(3-aminopropyl)triethoxysilane adsorbed on β-Si3N4(0001) with 6.0 NH2 and 6.0 NH per nm², coverage 0.67 per nm², intact / rev-vdW-DF2//r²SCAN+rVV10 (remark: not checked against measurements) / adsorption energy (negative if bound): -0.84 eV
gaseous HfF3⁻, singlet, anion of: hafnium trifluoride / ωB97X-D3(BJ) / harmonic wavenumber (mode 1 of 6 in ascending order): 85 cm-1 / harmonic wavenumber (mode 2 of 6 in ascending order): 100 cm-1 / harmonic wavenumber (mode 3 of 6 in ascending order): 101 cm-1 / harmonic wavenumber (mode 4 of 6 in ascending order): 566 cm-1 / harmonic wavenumber (mode 5 of 6 in ascending order): 567 cm-1 / harmonic wavenumber (mode 6 of 6 in ascending order): 578 cm-1
gas-phase reaction Al(N(CH3)2)2(EtCp) → Al(cyclo[C(CH2CH2)CHCHCHCH])(N(CH3)2) + HN(CH3)2 / CCSD(T)//PBE0-D3(BJ) (remark: the same calculation in ωB97M-V missed its lab check on main-group barriers; a bond opens before this saddle, over an unknown barrier) / activation enthalpy at 298 K (one step): 161.1 kJ/mol
the gas-phase ion-pair formation e⁻ + NbMe3 → NbMe2⁺ + CH3⁻ + e⁻ / PBE0-D3(BJ)//ωB97X-D3(BJ) (remark: not checked against measurements) / thermochemical threshold energy at 0 K: 9.46 eV
bare W(110), reaction ZrCl4 → ZrCl3* + Cl* at a full inhibitor layer of (dimethylamino)trimethylsilane (bound by SiMe3(NMe2) → SiC5H14N* + ½ H2; 2.0 per nm²), 1.48 nm² cell / rev-vdW-DF2//r²SCAN+rVV10 (remark: not checked against measurements; the inhibitors move aside, over an unknown barrier) / reaction energy (from the separated reactants to the adsorbed products): -1.95 eV
(0001) facet of LaF3, ligand transfer F* + Al(CH3)3 → CH3* + AlF(CH3)2, which hands CH3 to a top La atom (originally bonded to 9 F), 1.33 nm² surface cell / RPBE//r²SCAN+rVV10 (remark: not checked against measurements) / adsorption energy before reaction (negative if bound): -0.20 eV / reaction energy (from the separated reactants to the adsorbed products, before desorption): 0.84 eV
rocksalt MgO/CaO (110) superlattice, alternating 1 and 1 cation layers, zero stress, space group P4/mmm, pseudocubic axes with a ≤ b / DFT (LDA) (remark: the same calculation in r2SCAN+rVV10 missed its lab check) / soft-mode frequency along a: 153 cm-1 / soft-mode frequency along b: 153 cm-1 / soft-mode frequency along c: 138 cm-1 / soft-mode share of the ionic permittivity along a: 0.91 / soft-mode share of the ionic permittivity along b: 0.91 / soft-mode share of the ionic permittivity along c: 0.95
germanium replacing one host atom in the outermost plane of the aluminum (111) surface / rev-vdW-DF2 / height of Ge above the clean surface's top atoms: 0.02 Å / displacement of Ge from the lattice site: 0.02 Å / distance from Ge to the nearest Al: 2.86 Å / Bader charge of Ge: -0.79 e / largest displacement of a host atom: 0.06 Å